{"compound": "amorphous form of In2O3", "system": "In atom (bonded to 6 O; 3.48 Å from the defect) at an O vacancy holding two H (charge +2; as one H on metal and a hydroxyl; the missing O was bonded to 4 In; nearest metals In at 2.1 Å, In at 2.1 Å, In at 2.4 Å, In at 2.6 Å and In at 3.5 Å)", "method": "HSE06 on r2SCAN geometries", "remark": "such values missed their lab check, which had only other elements; a learned potential made the glass", "quadrupole coupling C_Q of ¹¹⁵In [MHz]": 138}
{"compound": "dissociation of adsorbed H2 into 2 adsorbed H on Al/Ir-terminated IrAl(110) precovered with I at 4.9 atoms/nm²", "system": "simulation cell of 1.02 nm² in the surface plane", "method": "harmonic transition-state theory on optB88-vdW//rev-vdW-DF2", "remark": "the same calculation in rev-vdW-DF2 missed its lab check on clean surfaces' barriers; it may split as it lands", "log10 of the forward rate constant in s⁻¹ (200 °C)": -1.3, "log10 of the forward rate constant in s⁻¹ (300 °C)": 0.7, "log10 of the forward rate constant in s⁻¹ (400 °C)": 2.1}
{"compound": "amorphous SiO2 slab carrying 4.1 F atoms per nm² of surface", "system": "etch step (*O)SiF3 + NF3(g) → *ONF2 + SiF4(g) (NF3 breaking the last Si-O back bond; once the site has reacted with 1 HF), Si site, reactant r(Si-F) = 1.56, 1.57, 1.57 Å and r(Si-O) = 1.61 Å, rupture of the 1.61 Å bond, A_cell = 1.45 nm²", "method": "HSE06-D3(BJ)//r2SCAN+rVV10 with a ωB97M-V cluster correction", "remark": "not checked against measurements; one patch of a glass that a learned potential made; one site of one small amorphous model; the surface is metastable, as it has a lower form", "adsorption energy before reaction (negative if bound) [eV]": -0.12, "reaction energy (from the separated reactants to the separated products) [eV]": -0.11, "reaction energy (from the separated reactants to the adsorbed products, before desorption) [eV]": -0.42}
{"compound": "HfS2 (P-3m1) with N on 1.04% of the S sites (3.1×10²⁰ cm⁻³)", "system": "bulk layered crystal, periodic array of neutral dopants, at the undoped r2SCAN+rVV10 lattice, no spin-orbit coupling", "method": "r2SCAN on r2SCAN+rVV10 geometries", "remark": "not checked against measurements", "shift on doping of the lowest level into which the conduction band edge splits [eV]": -0.035, "spectral weight of the lowest level into which the conduction band edge splits [%]": 78, "shift on doping of the second-lowest level into which the conduction band edge splits [eV]": 0.324, "spectral weight of the second-lowest level into which the conduction band edge splits [%]": 12}
{"compound": "gas-phase ligand exchange between ScCl3 and Ga(CH3)3 to form Sc(CH3)Cl2 and Ga(CH3)2Cl", "method": "collision-limit rate theory on ωB97M-V//ωB97X-D3(BJ)", "remark": "not checked against measurements; no saddle was found, and the real rate may be far lower", "log10 of an upper bound on the reaction probability per collision (100 °C, high-pressure limit)": -7.7, "log10 of an upper bound on the reaction probability per collision (200 °C, high-pressure limit)": -5.8, "log10 of an upper bound on the reaction probability per collision (300 °C, high-pressure limit)": -4.5, "log10 of an upper bound on the reaction probability per collision (400 °C, high-pressure limit)": -3.6}
{"compound": "Ni substituting for Al at the Σ3 (111)[1-10] symmetric tilt grain boundary in CsCl-type RuAl", "system": "areal solute density 3.24 atoms/nm²", "method": "LDA + Landauer transport", "remark": "the same calculation in r2SCAN missed its lab check on pure metals' clean boundaries; may not be converged; its magnetic state is unsure", "specific resistance of one spin channel alone (spin up) [fΩ m²]": 3.72, "specific resistance of one spin channel alone (spin down) [fΩ m²]": 3.72}
{"compound": "clean, fully strained Si0.5Ge0.5(001)-2×1, lattice-matched in plane to Si (strain −2.0%)", "system": "reaction SiH3CH3(g) → SiH2CH3* + H* (dissociative adsorption; SiH2CH3 goes to the Ge atom and H to the Si atom) at the two atoms of one dimer (bare Si and bare Ge), 2.36 nm² slab cell", "method": "r2SCAN+rVV10", "remark": "one random arrangement of the alloy", "length of the new Si-Ge bond in the product [Å]": 2.37, "length of the new H-Si bond in the product [Å]": 1.49}
{"compound": "one Re atom on free-standing pristine monolayer 1T-PtS2", "method": "HSE06+rVV10 on r2SCAN+rVV10 geometries", "remark": "the same calculation in r2SCAN+rVV10 missed its lab check; may not be converged", "energy relative to the free atom (at the transition state for passing through) [eV]": -2.83}
{"compound": "pristine W(110)", "system": "C atom (bonded to H and 2 C, and to 3 W of the surface) of intact adsorbed Mo(C6H6)2, surface coverage 0.88 nm⁻²", "method": "PBEsol ΔSCF on r2SCAN+rVV10 geometries", "remark": "its lab check passed, but had no case like this; partly dissociated, with a bond stretched by over 18%", "core-level C 1s binding energy (from the Fermi level, calibrated to one measured line) [eV]": 285.04}
{"compound": "clean rutile-SnO2(110) slab", "system": "C atom (in C9H17HfN2; bonded to 3 H and N; C-N 1.45 Å; one of 3 alike) of reacted HfCp(NMe2)3 (split into C9H17HfN2 (on O) and C2H6N (on Sn)), surface coverage 0.78 nm⁻²", "method": "HSE06 ΔSCF on r2SCAN+rVV10 geometries", "remark": "not checked against measurements; other products may be lower", "core-level C 1s binding-energy shift (relative to C bonded to 3 H and N in gaseous HfCp(NMe2)3) [eV]": 0.87}
{"compound": "aqueous cleavage of the Si-Si bond of SiH(OH)-SiH2 in the ring SiH(OH)(SiH2)5 (a cluster model of amorphous silicon) by HF", "system": "1 M etchant, 3 more waters treated explicitly, associative channel", "method": "PBE0-D3(BJ)/SMD//B3LYP-D4", "remark": "this method missed its lab check", "Gibbs energy of the product complex relative to the separated reactants (25 °C) [kJ/mol]": -64.2}
{"compound": "cleavage of the Si–N bond by aqueous HF2⁻ in the SiF3-NHBH2 cluster model of SiBN", "system": "1 M etchant, 3 more waters treated explicitly, associative channel", "method": "LC-ωPBE-D3(BJ)/SMD//B3LYP-D4", "remark": "this method missed its lab check; in ωB97M-V/SMD it lies below a neighboring minimum, so is no barrier from that side", "Gibbs energy of the second transition state relative to the separated reactants (H transfer, 25 °C) [kJ/mol]": 30.7, "Gibbs energy of the third transition state relative to the separated reactants (Si-O forms and Si-N breaks, 25 °C) [kJ/mol]": 26.8}
{"compound": "HfO2", "space_group": "Pca21", "system": "interstitial H next to interstitial O, charge -1, at a 3-fold site of O, C1 symmetry, atom: the defect's H, with 1 O and 2 Hf as neighbours", "method": "r2SCAN meta-GGA", "distance H···O (to the nearest acceptor that the O-H faces) [Å]": 1.6, "distance O···O (to the nearest acceptor that the O-H faces) [Å]": 2.38, "angle O-H···O (to the nearest acceptor that the O-H faces) [degrees]": 133}
{"compound": "six-coordinate site of α-AlF3(01-12)", "system": "reaction AlBr* + F* + SiBr4(g) → AlBr2* + SiFBr3(g) at a top Al atom (originally bonded to 6 F), lateral cell area of 1.92 nm²", "method": "rev-vdW-DF2//r2SCAN+rVV10", "remark": "not checked against measurements; a state may be metastable", "reaction energy of the ligand's uptake [eV]": 0.42}
{"compound": "alpha-aluminum oxide", "space_group": "R-3c", "system": "Zr–Ge complex (Zr_Al–Ge_Al), charge -1, spin 1/2, about C3 symmetry, nucleus: Ge with 3 O at 2.00 to 2.01 Å, part of the defect and with the most spin", "method": "HSE06 hybrid DFT", "remark": "the isotropic part lacks core polarization", "principal ⁷³Ge hyperfine value (smallest in size) [MHz]": -172, "principal ⁷³Ge hyperfine value (middle in size) [MHz]": -172, "principal ⁷³Ge hyperfine value (largest in size) [MHz]": -253}
{"compound": "diamond cubic Si", "space_group": "Fd-3m", "system": "Au on Si's site next to interstitial vanadium (V, which isn't a vacancy), in its lowest form at each charge", "method": "HSE06 hybrid DFT", "remark": "the spin is unsure", "relaxation volume (charge +1, Fermi level at the valence band top) [Å³]": 10.6, "relaxation volume (charge +1, Fermi level at the conduction band bottom) [Å³]": 7.7, "slope of the formation energy with tensile biaxial strain in the (001) plane (charge +1, Fermi level at the valence band top, minimum over orientations) [meV/%]": -130, "slope of the formation energy with tensile biaxial strain in the (001) plane (charge +1, Fermi level at the valence band top, maximum over orientations) [meV/%]": 16, "slope of the formation energy with tensile strain under uniaxial stress along [110] (charge +1, Fermi level at the valence band top, minimum over orientations) [meV/%]": -61, "slope of the formation energy with tensile strain under uniaxial stress along [110] (charge +1, Fermi level at the valence band top, maximum over orientations) [meV/%]": 8}
{"compound": "near-interface V_O at Si(001)/SiO2, interface model 3", "system": "5.6 angstroms inside the SiO2 (amorphous) from interface 1", "method": "HISS", "remark": "one site in one model; shallow levels aren't counted; includes a wider rearrangement of the stack", "stable charge with the Fermi level at the VBM of Si [e]": 2, "stable charge with the Fermi level at the CBM of Si [e]": 0.00}
{"compound": "Pd2Si (palladium silicide)", "space_group": "P-62m", "system": "Au impurity, chemical potentials bounded by the elemental phases or spontaneous vacancy formation, competing compounds not considered", "method": "optB86b-vdW on r2SCAN geometries", "remark": "not checked against measurements; this route is in doubt", "equilibrium activation energy of diffusion as an interstitial, from its most stable site (Pd-rich) [eV]": 4.33, "equilibrium activation energy of diffusion as an interstitial, from its most stable site (Si-rich) [eV]": 4.34}
{"compound": "zircon (ZrSiO4)", "system": "Y–F complex (Y_Zr–F_O), charge +1, spin 1/2, about C1 symmetry, nucleus: Si with 4 O at 1.62 to 1.66 Å, 3.03 Å from the atom with the most spin", "method": "DD-PBE0 on HSE06 geometries", "net spin on the atom (in its Voronoi cell) [electrons]": -0.004}
{"compound": "anatase titania", "space_group": "I4_1/amd", "system": "substitutional Cr impurity at the Ti site (Cr_Ti), total magnetization (μB): 1 for q = +3, 2 for q = +2", "method": "HISS", "remark": "the same atoms are lower as another defect; the spin is unsure; such values missed their lab check", "emission width at 0 K (electron capture at charge +3) [eV]": 0.58}
{"compound": "bare Ir(111) surface", "system": "reaction OMe* → O* + CH3* (ligand's decomposition on a metal; following MeOH → OMe* + H), 1.02 nm² slab cell", "method": "r2SCAN+rVV10", "remark": "not checked against measurements", "reaction energy [eV]": -0.28, "reaction energy (to the product, at the best site found) [eV]": -0.56}
{"compound": "bare Nb(110)", "system": "ordered monolayer of the phosphonic acid C6H7O3P (R-PO(OH)2 → RPO3H* + ½ H2, R = phenyl), 3.72 molecules per nm², 2 per cell", "method": "rev-vdW-DF2", "remark": "this kind of calculation missed its lab check; such tilts were far too large; a ring has leant over, and binds through its carbons; a proton has passed between the heads, so the equation gives their average form", "mean tilt of the tails from the surface normal [degrees]": 69.5}
{"compound": "beta-gallium(III) oxide", "space_group": "C2/m", "system": "vacancy–C complex (V_O–C_O), first O site 4-coordinate by Ga, mean 2.01 Å, second O site 3-coordinate by Ga, mean 1.87 Å, spin-only moments 1 μB (charge +3) and 0 μB (charge +2)", "method": "DD-r2SCAN", "remark": "one charge is never the lowest (negative U); the pair isn't bound at some charges; the host also self-traps holes; such values missed their lab check", "vertical emission energy if radiative (hole capture at charge +2) [eV]": 0.65, "vertical photoionization energy (hole release from charge +3) [eV]": 3.29}
{"compound": "a-In–Ga–Zn–O with cation ratio In:Ga:Zn = 2:1:3", "system": "In atom (with a share of the trapped electrons; neighbours O at 2.12, 2.28, 2.34, 2.38 and 2.43 Å; nearest metal Zn at 2.77 Å; 2.74 Å from the defect) at interstitial H (charge -1; as a hydroxyl; nearest metals Zn at 2.5 Å, In at 2.5 Å, Zn at 2.5 Å, Zn at 2.6 Å and In at 2.7 Å)", "method": "LAK ΔSCF on r2SCAN geometries", "remark": "not checked against measurements; a learned potential made the glass; it may ionize in a larger cell; metals trap two of the electrons, and in HSE06 such forms are almost never as stable as charge +1; without the cell's charged background, about 0.2 eV higher per unit of positive charge", "core-level In 3d binding-energy shift (relative to its element's mean in the defect-free film) [eV]": -0.85}